Relaxed structures from a DFT study of O on C's site at the double Shockley stacking fault (6,2) on (0001) in SiC (P63mc)

They can include metastable forms and reference structures, such as a clean host or a free molecule. Learned potentials proposed many of the starting structures, and made any amorphous part.

A guest at one site (C143OSi144), relaxed in r2SCAN:
288
Lattice="9.233 -5.3307 0 0 10.6614 0 -1.5388 0.8884 30.2153" pbc="T T T"
Si 4.62 -2.667 0.006
Si 7.698 -2.667 0.005
Si 0.004 -0.001 0.005
Si 3.081 -0.001 0.005
Si 6.159 -0.002 0.006
Si 1.543 2.664 0.005
Si 4.62 2.664 0.005
Si 7.698 2.664 0.006
Si 0.004 5.329 0.005
Si 3.081 5.329 0.005
Si 6.159 5.329 0.005
Si 1.542 7.994 0.005
C 4.623 -2.668 1.895
C 7.7 -2.668 1.895
C 0.006 -0.002 1.895
C 3.084 -0.003 1.895
C 6.162 -0.003 1.896
C 1.545 2.663 1.895
C 4.623 2.663 1.895
C 7.701 2.663 1.895
C 0.006 5.328 1.895
C 3.083 5.328 1.895
C 6.161 5.328 1.895
C 1.545 7.993 1.895
Si 7.701 -4.445 2.526
Si 3.084 -1.78 2.525
Si 6.162 -1.78 2.526
Si 1.545 0.885 2.525
Si 4.623 0.885 2.525
Si 7.701 0.885 2.526
Si 0.006 3.551 2.526
Si 3.084 3.551 2.525
Si 6.162 3.551 2.525
Si 1.545 6.216 2.526
Si 4.622 6.216 2.526
Si 0.007 8.882 2.526
C 7.703 -4.446 4.422
C 3.086 -1.782 4.419
C 6.165 -1.782 4.423
C 1.548 0.884 4.421
C 4.626 0.884 4.42
C 7.704 0.884 4.423
C 0.009 3.55 4.422
C 3.086 3.55 4.421
C 6.164 3.55 4.419
C 1.547 6.215 4.422
C 4.624 6.213 4.422
C 0.009 8.882 4.422
Si 4.625 -2.671 5.043
Si 7.704 -2.67 5.048
Si 0.009 -0.002 5.047
Si 3.087 -0.006 5.042
Si 6.165 -0.005 5.045
Si 1.548 2.661 5.041
Si 4.627 2.661 5.042
Si 7.704 2.662 5.043
Si 0.01 5.326 5.048
Si 3.085 5.325 5.047
Si 6.164 5.326 5.045
Si 1.548 7.992 5.045
C 7.708 -2.672 6.941
C 0.011 -0.001 6.94
C 3.089 -0.008 6.931
C 6.167 -0.006 6.933
C 1.553 2.658 6.933
C 4.63 2.66 6.931
C 7.706 2.662 6.93
C 0.013 5.323 6.941
C 3.085 5.323 6.94
C 6.165 5.325 6.933
C 1.549 7.991 6.933
C 4.626 7.989 6.93
Si 1.55 -0.895 7.566
Si 4.628 -0.898 7.562
Si 7.704 -0.893 7.571
Si 0.016 1.775 7.569
Si 3.096 1.767 7.553
Si 6.17 1.772 7.563
Si 1.55 4.43 7.569
Si 4.629 4.437 7.566
Si 7.704 4.438 7.566
Si 0.01 7.105 7.566
Si 3.087 7.102 7.566
Si 6.164 7.102 7.566
C 6.165 -3.558 9.456
C 1.55 -0.894 9.459
C 4.628 -0.9 9.453
C 7.704 -0.894 9.464
C 0.029 1.78 9.486
C 3.101 1.764 9.453
C 6.171 1.774 9.453
C 1.551 4.417 9.486
C 4.628 4.437 9.459
C 7.706 4.441 9.459
C 0.01 7.103 9.456
C 3.086 7.099 9.459
Si 1.58 2.643 10.03
Si 7.699 -2.671 10.087
Si 3.096 -0.017 10.079
Si 6.158 -0.001 10.086
Si 4.641 2.659 10.079
Si 7.705 2.662 10.092
Si 0.008 5.331 10.087
Si 3.09 5.327 10.084
Si 6.168 5.331 10.089
Si 1.546 7.987 10.089
Si 4.625 7.989 10.091
Si 0.009 10.654 10.084
O 1.773 2.531 11.866
C 7.655 -2.696 11.952
C 0.016 0.028 11.966
C 3.089 -0.005 11.964
C 6.142 0.008 11.96
C 4.627 2.66 11.964
C 7.693 2.679 11.975
C 3.062 5.303 11.966
C 6.154 5.331 11.971
C 0.008 5.382 11.95
C 1.539 7.997 11.971
C 4.605 7.991 11.975
Si 6.155 -1.759 12.62
Si 1.567 0.815 12.607
Si 4.624 0.885 12.599
Si 7.679 0.88 12.62
Si 3.152 3.565 12.606
Si 6.162 3.562 12.605
Si 1.539 6.223 12.6
Si 4.616 6.214 12.606
Si 7.691 6.218 12.6
Si 0.005 8.889 12.607
Si 3.074 8.875 12.605
Si -0.426 3.802 12.779
C 7.69 -4.435 14.485
C 3.068 -1.772 14.486
C 6.13 -1.781 14.501
C 1.537 0.913 14.458
C 4.612 0.891 14.486
C 7.685 0.913 14.501
C 3.056 3.544 14.457
C -0.001 3.554 14.546
C 6.146 3.561 14.486
C 1.531 6.219 14.485
C 4.606 6.22 14.485
C -0.005 8.894 14.485
Si 1.532 -0.883 15.101
Si 4.605 -0.89 15.124
Si 7.669 -0.874 15.1
Si -0.003 1.783 15.121
Si 3.074 1.779 15.116
Si 6.152 1.789 15.124
Si 1.532 4.442 15.121
Si 4.609 4.447 15.101
Si 7.687 4.445 15.116
Si -0.011 7.119 15.121
Si 3.071 7.113 15.116
Si 6.142 7.112 15.12
C 1.53 -0.876 16.993
C 4.606 -0.881 17.007
C 7.677 -0.878 17.007
C -0.008 1.779 17.002
C 3.068 1.783 16.997
C 6.144 1.783 17.007
C 1.533 4.449 17.002
C 4.602 4.444 16.993
C 7.686 4.446 17.001
C -0.005 7.114 17.004
C 3.071 7.114 17.001
C 6.148 7.11 17.003
Si 4.61 -2.659 17.627
Si 7.684 -2.658 17.627
Si -0.011 0.006 17.63
Si 3.07 0.007 17.629
Si 6.144 0.007 17.636
Si 1.529 2.672 17.622
Si 4.607 2.669 17.629
Si 7.687 2.669 17.626
Si -0.011 5.336 17.627
Si 3.068 5.338 17.63
Si 6.147 5.335 17.626
Si 1.532 8.002 17.627
C 4.61 -2.661 19.518
C 7.688 -2.661 19.517
C -0.006 0.003 19.517
C 3.069 0.006 19.518
C 6.146 0.006 19.523
C 1.532 2.67 19.515
C 4.608 2.671 19.518
C 7.688 2.669 19.517
C -0.006 5.335 19.517
C 3.072 5.336 19.517
C 6.147 5.333 19.516
C 1.533 8.003 19.516
Si 7.687 -4.438 20.14
Si 3.072 -1.772 20.143
Si 6.15 -1.772 20.144
Si 1.532 0.893 20.143
Si 4.609 0.894 20.144
Si 7.688 0.892 20.144
Si -0.007 3.559 20.142
Si 3.07 3.559 20.143
Si 6.148 3.557 20.143
Si 1.532 6.224 20.14
Si 4.61 6.223 20.143
Si -0.006 8.889 20.143
C 7.689 -4.44 22.031
C 3.074 -1.773 22.032
C 6.151 -1.774 22.033
C 1.534 0.892 22.033
C 4.611 0.893 22.034
C 7.69 0.892 22.033
C -0.004 3.557 22.032
C 3.073 3.557 22.033
C 6.151 3.557 22.032
C 1.535 6.223 22.031
C 4.612 6.222 22.033
C -0.004 8.887 22.033
Si 6.151 -3.551 22.663
Si 1.535 -0.885 22.662
Si 4.612 -0.885 22.663
Si 7.69 -0.885 22.662
Si -0.005 1.78 22.662
Si 3.073 1.78 22.664
Si 6.151 1.78 22.663
Si 1.535 4.446 22.662
Si 4.612 4.445 22.662
Si 7.69 4.445 22.662
Si -0.004 7.111 22.663
Si 3.074 7.111 22.662
C 6.154 -3.552 24.559
C 1.537 -0.887 24.558
C 4.615 -0.887 24.559
C 7.692 -0.887 24.558
C -0.002 1.779 24.558
C 3.075 1.779 24.559
C 6.153 1.779 24.559
C 1.537 4.444 24.558
C 4.615 4.444 24.558
C 7.692 4.444 24.558
C -0.002 7.109 24.559
C 3.076 7.109 24.558
Si 7.693 -4.441 25.182
Si 3.076 -1.775 25.182
Si 6.154 -1.775 25.181
Si 1.537 0.89 25.182
Si 4.615 0.89 25.182
Si 7.693 0.89 25.181
Si -0.002 3.555 25.181
Si 3.076 3.556 25.182
Si 6.154 3.555 25.182
Si 1.537 6.221 25.182
Si 4.615 6.221 25.181
Si -0.001 8.886 25.181
C 7.695 -4.442 27.071
C 3.078 -1.777 27.071
C 6.156 -1.777 27.071
C 1.539 0.889 27.071
C 4.617 0.889 27.071
C 7.695 0.889 27.071
C 0.001 3.554 27.071
C 3.078 3.554 27.071
C 6.156 3.554 27.071
C 1.54 6.219 27.071
C 4.617 6.219 27.071
C 0.001 8.885 27.071
Si 4.618 -2.665 27.702
Si 7.695 -2.665 27.702
Si 0.001 0 27.702
Si 3.079 0 27.702
Si 6.157 0 27.702
Si 1.54 2.665 27.702
Si 4.618 2.665 27.702
Si 7.695 2.665 27.702
Si 0.001 5.331 27.702
Si 3.079 5.331 27.702
Si 6.156 5.331 27.702
Si 1.54 7.996 27.702
C 4.62 -2.667 29.597
C 7.698 -2.667 29.597
C 0.003 -0.001 29.598
C 3.081 -0.001 29.598
C 6.159 -0.001 29.598
C 1.542 2.664 29.597
C 4.62 2.664 29.598
C 7.698 2.664 29.597
C 0.003 5.329 29.597
C 3.081 5.33 29.598
C 6.159 5.329 29.598
C 1.542 7.995 29.598

A guest at one site (C143OSi144), relaxed in r2SCAN:
288
Lattice="9.233 -5.3307 0 0 10.6614 0 -1.5388 0.8884 30.2153" pbc="T T T"
Si 9.224 -5.326 0.006
Si 4.606 -2.66 0.006
Si 7.684 -2.66 0.006
Si 3.068 0.005 0.007
Si 6.145 0.005 0.006
Si 9.223 0.005 0.006
Si 1.529 2.67 0.006
Si 4.607 2.67 0.007
Si 7.684 2.671 0.006
Si 3.068 5.335 0.006
Si 6.146 5.335 0.006
Si 1.53 8.001 0.006
C 4.6 -2.656 1.893
C 7.678 -2.657 1.893
C -0.015 0.008 1.893
C 3.063 0.009 1.894
C 6.139 0.009 1.893
C 1.524 2.673 1.893
C 4.601 2.673 1.894
C 7.678 2.674 1.893
C -0.015 5.339 1.893
C 3.063 5.339 1.893
C 6.14 5.338 1.893
C 1.525 8.005 1.893
Si 3.061 -1.766 2.528
Si 6.138 -1.767 2.524
Si 1.523 0.897 2.526
Si 4.599 0.898 2.529
Si 7.677 0.898 2.524
Si -0.016 3.562 2.524
Si 3.062 3.562 2.526
Si 6.137 3.562 2.528
Si 1.523 6.228 2.524
Si 4.601 6.229 2.524
Si 7.678 6.227 2.524
Si -0.017 8.892 2.524
C 3.055 -1.759 4.423
C 6.131 -1.763 4.416
C 1.518 0.9 4.419
C 4.593 0.901 4.424
C 7.67 0.901 4.416
C -0.022 3.566 4.416
C 3.056 3.565 4.419
C 6.128 3.564 4.423
C 1.519 6.232 4.417
C 4.597 6.234 4.416
C 7.673 6.229 4.417
C -0.023 8.893 4.416
Si 4.592 -2.65 5.044
Si 7.669 -2.652 5.037
Si 6.132 0.013 5.045
Si 1.516 2.678 5.043
Si 7.669 2.678 5.044
Si -0.024 5.345 5.037
Si 3.06 5.344 5.039
Si 6.133 5.342 5.044
Si 1.517 8.009 5.044
Si -0.021 10.669 5.039
Si 3.054 0.019 5.056
Si 4.588 2.675 5.056
C 4.585 -2.647 6.931
C 7.66 -2.65 6.919
C 6.127 0.016 6.933
C 1.504 2.685 6.929
C 7.662 2.682 6.931
C 3.059 5.346 6.921
C 6.13 5.343 6.931
C -0.031 5.351 6.919
C 1.515 8.011 6.931
C -0.023 10.669 6.921
C 3.049 0.028 6.952
C 4.578 2.676 6.952
Si -0.038 1.786 7.541
Si 1.512 4.469 7.541
Si 1.515 -0.874 7.567
Si 4.588 -0.87 7.57
Si 7.668 -0.874 7.556
Si 3.024 1.807 7.61
Si 6.124 1.791 7.57
Si 4.591 4.455 7.567
Si 7.671 4.46 7.564
Si -0.029 7.129 7.555
Si 3.051 7.118 7.564
Si 6.122 7.122 7.555
C 7.671 -0.876 9.45
C -0.077 1.773 9.412
C 1.503 4.51 9.412
C -0.034 7.144 9.442
C 6.106 7.118 9.442
C 1.518 -0.874 9.463
C 4.586 -0.866 9.466
C 2.973 1.837 9.547
C 6.12 1.792 9.466
C 4.593 4.453 9.463
C 7.676 4.464 9.463
C 3.049 7.112 9.463
Si 7.64 -2.666 10.057
Si -0.01 0.025 10.08
Si 3.044 0.025 10.104
Si 6.136 0.011 10.082
Si 4.578 2.681 10.104
Si 7.669 2.69 10.081
Si 1.325 2.788 10.108
Si 3.051 5.327 10.08
Si 6.134 5.344 10.081
Si -0.027 5.377 10.057
Si 1.516 8.007 10.081
Si 4.583 8.005 10.082
C 7.638 -2.681 11.939
C -0.015 5.387 11.939
C 3.121 -0.056 11.99
C 6.169 -0.008 11.971
C 0.058 0.059 11.984
C 4.687 2.655 11.99
C 7.719 2.691 11.971
C 3.055 5.25 11.984
C 6.169 5.327 11.971
C 1.548 7.986 11.971
C 4.606 7.961 11.971
O 2.023 2.386 12.397
Si -0.029 3.57 12.371
Si 7.705 -4.43 12.597
Si 6.144 -1.792 12.595
Si 4.649 0.869 12.61
Si 7.702 0.905 12.595
Si 6.2 3.56 12.607
Si 1.534 6.203 12.597
Si 4.621 6.187 12.604
Si 3.094 8.842 12.607
Si 0.03 8.896 12.604
Si 1.651 0.78 12.71
Si 3.227 3.51 12.71
C 0.058 3.52 14.367
C 7.716 -4.451 14.483
C 6.176 -1.792 14.479
C 4.642 0.873 14.497
C 7.717 0.877 14.479
C 6.189 3.546 14.498
C 1.557 6.203 14.483
C 4.638 6.201 14.493
C 0.026 8.874 14.493
C 3.101 8.858 14.498
C 1.574 0.836 14.551
C 3.14 3.549 14.551
Si 6.178 -3.565 15.112
Si 4.642 -0.908 15.119
Si 7.741 -0.916 15.06
Si 0.031 1.767 15.09
Si 3.114 1.756 15.15
Si 6.184 1.764 15.119
Si 1.563 4.42 15.09
Si 7.724 4.436 15.12
Si 0.021 7.092 15.112
Si 3.098 7.085 15.12
Si 4.664 4.438 15.153
Si 1.566 9.733 15.153
C 6.178 -3.567 17.002
C 4.64 -0.905 17.005
C 7.728 -0.909 16.97
C 0.025 1.769 16.988
C 3.106 1.76 17.026
C 6.181 1.764 17.005
C 1.557 4.424 16.988
C 4.65 4.432 17.028
C 7.72 4.434 17.007
C 0.022 7.094 17.002
C 3.098 7.088 17.007
C 1.564 9.748 17.028
Si 7.719 -2.677 17.62
Si 0.024 -0.008 17.631
Si 3.103 -0.019 17.644
Si 6.186 -0.018 17.617
Si 1.559 2.653 17.629
Si 4.645 2.651 17.644
Si 7.718 2.654 17.632
Si 0.022 5.314 17.62
Si 3.097 5.313 17.631
Si 6.184 5.323 17.642
Si 1.559 7.974 17.642
Si 4.638 7.98 17.632
C 7.713 -2.675 19.512
C 0.019 -0.007 19.52
C 3.098 -0.013 19.527
C 6.178 -0.014 19.51
C 1.556 2.655 19.518
C 4.638 2.654 19.527
C 7.713 2.656 19.52
C 0.017 5.318 19.512
C 3.093 5.317 19.52
C 6.176 5.323 19.527
C 1.556 7.981 19.527
C 4.633 7.984 19.52
Si 7.713 -4.449 20.148
Si 6.173 -1.788 20.142
Si 1.557 0.879 20.148
Si 4.638 0.876 20.147
Si 7.713 0.878 20.142
Si 0.016 3.544 20.143
Si 3.094 3.542 20.148
Si 1.554 6.205 20.148
Si 4.632 6.208 20.147
Si 0.017 8.876 20.147
Si 6.175 3.545 20.15
Si 3.095 8.871 20.15
C 7.707 -4.448 22.035
C 6.168 -1.784 22.031
C 1.551 0.881 22.035
C 4.631 0.88 22.034
C 7.706 0.881 22.031
C 0.012 3.547 22.032
C 3.089 3.546 22.035
C 6.168 3.547 22.037
C 1.55 6.21 22.035
C 4.627 6.211 22.034
C 0.012 8.878 22.034
C 3.09 8.876 22.037
Si 6.166 -3.56 22.665
Si 1.55 -0.895 22.667
Si 4.628 -0.896 22.666
Si 7.705 -0.895 22.664
Si 0.011 1.771 22.666
Si 3.09 1.769 22.666
Si 6.167 1.77 22.666
Si 1.549 4.434 22.666
Si 4.627 4.435 22.667
Si 7.706 4.437 22.667
Si 0.01 7.101 22.665
Si 3.088 7.099 22.667
C 6.16 -3.557 24.559
C 1.544 -0.892 24.559
C 4.622 -0.892 24.559
C 7.699 -0.892 24.558
C 0.005 1.774 24.559
C 3.083 1.773 24.559
C 6.161 1.773 24.559
C 1.544 4.438 24.559
C 4.621 4.439 24.559
C 7.699 4.439 24.56
C 0.005 7.104 24.559
C 3.082 7.104 24.56
Si 7.698 -4.445 25.184
Si 3.082 -1.78 25.184
Si 6.16 -1.78 25.184
Si 1.543 0.886 25.184
Si 4.621 0.885 25.184
Si 7.698 0.885 25.184
Si 0.004 3.551 25.184
Si 3.082 3.551 25.184
Si 6.16 3.551 25.184
Si 1.543 6.216 25.184
Si 4.62 6.216 25.184
Si 0.004 8.882 25.184
C 7.693 -4.442 27.071
C 3.076 -1.777 27.071
C 6.154 -1.777 27.071
C 1.537 0.889 27.071
C 4.615 0.889 27.071
C 7.693 0.889 27.071
C -0.002 3.554 27.071
C 3.076 3.554 27.071
C 6.154 3.554 27.071
C 1.537 6.219 27.071
C 4.615 6.219 27.071
C -0.002 8.885 27.071
Si 4.614 -2.664 27.704
Si 7.691 -2.664 27.704
Si -0.003 0.001 27.703
Si 3.075 0.001 27.703
Si 6.153 0.001 27.704
Si 1.536 2.666 27.703
Si 4.614 2.666 27.703
Si 7.691 2.666 27.704
Si -0.003 5.332 27.704
Si 3.075 5.331 27.703
Si 6.153 5.332 27.703
Si 1.536 7.997 27.703
C 4.608 -2.661 29.597
C 7.686 -2.661 29.597
C -0.008 0.005 29.596
C 3.069 0.004 29.596
C 6.146 0.005 29.597
C 1.53 2.67 29.596
C 4.608 2.67 29.596
C 7.686 2.67 29.597
C -0.009 5.335 29.597
C 3.069 5.335 29.596
C 6.147 5.335 29.596
C 1.53 8 29.596

A guest at one site (C143OSi144), relaxed in r2SCAN:
288
Lattice="9.233 -5.3307 0 0 10.6614 0 -1.5388 0.8884 30.2153" pbc="T T T"
Si 4.612 -2.658 0.008
Si 7.703 -2.664 0.008
Si 6.157 -0.001 0.012
O 3.077 1.776 -0.001
Si 7.686 2.666 0.008
Si 0.004 5.323 0.008
Si 3.078 5.333 0.012
Si 6.152 5.323 0.008
Si 1.544 8.003 0.008
Si -0.001 10.661 0.012
Si 3.078 -0.027 0.078
Si 1.516 2.679 0.077
Si 4.639 2.679 0.077
C 4.616 -2.665 1.899
C 7.695 -2.664 1.899
C 0.001 0 1.902
C 3.078 -0.021 1.943
C 6.155 0.001 1.902
C 1.521 2.676 1.942
C 4.635 2.676 1.942
C 7.694 2.666 1.899
C 0 5.33 1.899
C 3.078 5.33 1.902
C 6.156 5.33 1.899
C 1.54 7.996 1.899
Si 7.694 -4.44 2.533
Si 6.154 -1.778 2.533
Si 7.695 0.89 2.533
Si 1.537 6.219 2.533
Si 4.619 6.219 2.533
Si 0.001 8.883 2.533
Si 1.534 0.886 2.557
Si 4.622 0.886 2.557
Si -0.013 3.562 2.554
Si 3.078 3.56 2.557
Si 6.169 3.562 2.554
Si 3.078 8.869 2.555
C 7.695 -4.441 4.427
C 6.154 -1.777 4.427
C 1.538 0.888 4.441
C 4.618 0.888 4.441
C 7.694 0.89 4.427
C -0.006 3.558 4.44
C 3.078 3.556 4.441
C 6.162 3.558 4.44
C 1.538 6.218 4.427
C 4.618 6.218 4.427
C 0.002 8.884 4.427
C 3.078 8.877 4.441
Si 7.691 -2.665 5.059
Si 3.078 -0.003 5.061
Si 6.158 -0.001 5.058
Si 1.536 2.667 5.062
Si 4.62 2.667 5.062
Si 7.698 2.666 5.059
Si -0.002 5.334 5.059
Si 3.078 5.334 5.058
Si 6.157 5.334 5.059
Si 1.538 7.993 5.059
Si 4.618 7.993 5.059
Si -0.002 10.66 5.058
C 4.618 -2.666 6.942
C 7.693 -2.666 6.942
C 3.078 -0.001 6.943
C 6.157 -0.001 6.941
C 1.538 2.666 6.943
C 4.618 2.666 6.943
C 7.696 2.665 6.942
C 0 5.332 6.942
C 3.078 5.333 6.941
C 6.156 5.332 6.942
C 1.538 7.995 6.942
C -0.001 10.661 6.941
Si 6.156 -3.554 7.576
Si 1.538 -0.889 7.574
Si 4.618 -0.889 7.574
Si 7.695 -0.889 7.575
Si -0.001 1.777 7.574
Si 3.078 1.777 7.575
Si 6.157 1.777 7.574
Si 1.539 4.444 7.574
Si 4.617 4.444 7.574
Si 7.694 4.442 7.575
Si 0 7.108 7.576
Si 3.078 7.109 7.575
C 6.156 -3.553 9.465
C 1.539 -0.888 9.464
C 4.617 -0.888 9.464
C 7.695 -0.888 9.464
C 0 1.777 9.464
C 3.078 1.777 9.464
C 6.156 1.777 9.464
C 1.539 4.443 9.464
C 4.617 4.443 9.464
C 7.694 4.442 9.464
C 0 7.108 9.465
C 3.078 7.108 9.464
Si 4.617 -2.665 10.09
Si 7.695 -2.665 10.09
Si 0 0 10.09
Si 3.078 0 10.089
Si 6.156 0 10.09
Si 1.539 2.666 10.089
Si 4.617 2.666 10.089
Si 7.694 2.666 10.09
Si 0 5.331 10.09
Si 3.078 5.331 10.09
Si 6.156 5.331 10.09
Si 1.539 7.996 10.09
C 4.617 -2.665 11.974
C 7.695 -2.665 11.974
C 0 0 11.973
C 3.078 0 11.973
C 6.156 0 11.973
C 1.539 2.666 11.973
C 4.617 2.666 11.973
C 7.694 2.666 11.974
C 0 5.331 11.974
C 3.078 5.331 11.973
C 6.156 5.331 11.974
C 1.539 7.996 11.974
Si 7.695 -4.442 12.601
Si 3.078 -1.776 12.601
Si 6.156 -1.776 12.601
Si 1.539 0.889 12.601
Si 4.617 0.889 12.601
Si 7.695 0.889 12.601
Si 0 3.554 12.601
Si 3.078 3.554 12.601
Si 6.156 3.554 12.601
Si 1.539 6.219 12.601
Si 4.617 6.22 12.601
Si 0 8.885 12.601
C 7.695 -4.442 14.485
C 3.078 -1.776 14.485
C 6.156 -1.776 14.485
C 1.539 0.889 14.485
C 4.617 0.889 14.485
C 7.695 0.889 14.485
C 0 3.554 14.486
C 3.078 3.554 14.485
C 6.156 3.554 14.485
C 1.539 6.219 14.485
C 4.617 6.22 14.485
C 0 8.885 14.485
Si 6.156 -3.553 15.112
Si 1.539 -0.888 15.113
Si 4.617 -0.888 15.112
Si 7.695 -0.888 15.113
Si 0 1.777 15.113
Si 3.078 1.777 15.112
Si 6.156 1.777 15.112
Si 1.539 4.443 15.113
Si 4.617 4.443 15.113
Si 7.695 4.443 15.112
Si 0.001 7.108 15.112
Si 3.078 7.108 15.112
C 6.156 -3.554 16.996
C 1.539 -0.888 16.997
C 4.617 -0.888 16.996
C 7.695 -0.888 16.997
C 0 1.777 16.997
C 3.078 1.777 16.997
C 6.156 1.777 16.996
C 1.539 4.443 16.997
C 4.617 4.443 16.997
C 7.694 4.443 16.996
C 0.001 7.108 16.996
C 3.078 7.108 16.996
Si 4.617 -2.665 17.622
Si 7.694 -2.665 17.624
Si 0 0 17.624
Si 3.078 0 17.624
Si 6.156 0 17.624
Si 1.539 2.666 17.624
Si 4.617 2.666 17.624
Si 7.694 2.666 17.622
Si 0.001 5.331 17.624
Si 3.078 5.331 17.624
Si 6.155 5.331 17.624
Si 1.539 7.997 17.624
C 4.617 -2.665 19.505
C 7.694 -2.665 19.509
C 0 0 19.509
C 3.079 0 19.509
C 6.156 0 19.509
C 1.539 2.666 19.509
C 4.617 2.665 19.509
C 7.695 2.666 19.505
C 0.001 5.332 19.509
C 3.078 5.332 19.509
C 6.155 5.331 19.509
C 1.539 7.997 19.509
Si 7.693 -4.443 20.136
Si 3.08 -1.777 20.134
Si 6.154 -1.777 20.134
Si 1.539 0.888 20.135
Si 4.618 0.888 20.136
Si 7.695 0.891 20.134
Si 0 3.555 20.135
Si 3.078 3.555 20.135
Si 6.157 3.553 20.134
Si 1.539 6.221 20.136
Si 4.617 6.222 20.134
Si -0.001 8.884 20.134
C 3.081 -1.778 22.018
C 6.153 -1.778 22.018
C 1.539 0.887 22.018
C 4.619 0.888 22.02
C 7.694 0.893 22.018
C -0.002 3.556 22.018
C 3.08 3.556 22.018
C 6.159 3.553 22.018
C 1.539 6.222 22.02
C 4.617 6.223 22.018
C 7.692 6.218 22.02
C -0.002 8.883 22.018
Si 7.687 -0.884 22.646
Si -0.002 1.776 22.647
Si 3.08 1.776 22.647
Si 1.539 4.445 22.647
Si 4.624 4.447 22.645
Si 1.539 9.765 22.646
Si 6.156 -3.553 22.655
Si 4.617 -0.888 22.655
Si 6.156 1.778 22.655
Si 7.695 4.442 22.655
Si 0 7.108 22.655
Si 3.079 7.108 22.655
C 7.682 -0.88 24.526
C -0.004 1.775 24.533
C 3.082 1.775 24.533
C 1.539 4.448 24.533
C 4.63 4.45 24.526
C 1.539 9.759 24.527
C 6.157 -3.551 24.552
C 4.615 -0.888 24.552
C 6.155 1.779 24.552
C 7.697 4.443 24.552
C -0.001 7.106 24.552
C 3.079 7.106 24.552
Si 1.539 0.884 25.145
Si -0.005 3.557 25.144
Si 3.083 3.557 25.144
Si 7.698 -4.439 25.171
Si 3.075 -1.776 25.171
Si 6.157 -1.773 25.171
Si 4.613 0.891 25.171
Si 7.693 0.886 25.171
Si 6.154 3.557 25.171
Si 1.539 6.215 25.171
Si 4.619 6.217 25.171
Si 0.004 8.885 25.171
C 1.539 0.853 26.999
C -0.032 3.573 26.998
C 3.111 3.573 26.998
C 7.701 -4.438 27.069
C 3.077 -1.777 27.069
C 6.155 -1.775 27.069
C 4.611 0.892 27.069
C 7.694 0.889 27.069
C 6.156 3.555 27.069
C 1.539 6.213 27.069
C 4.618 6.219 27.069
C 0.001 8.884 27.069
Si 1.54 2.667 27.532
Si 4.617 -2.665 27.69
Si 7.711 -2.653 27.682
Si 0.019 0.009 27.683
Si 3.059 0.009 27.683
Si 6.153 0.002 27.693
Si 4.6 2.678 27.682
Si 7.694 2.666 27.69
Si -0.002 5.311 27.682
Si 3.08 5.311 27.682
Si 6.158 5.333 27.693
Si 1.539 7.993 27.693
C 4.617 -2.665 29.595
C 0.017 0.035 29.598
C 3.061 0.034 29.598
C 6.155 0.001 29.596
C -1.5 2.663 29.598
C 4.579 2.663 29.598
C 7.694 2.666 29.595
C 0.021 5.299 29.598
C 3.057 5.299 29.598
C 6.156 5.331 29.596
C 1.539 7.996 29.597
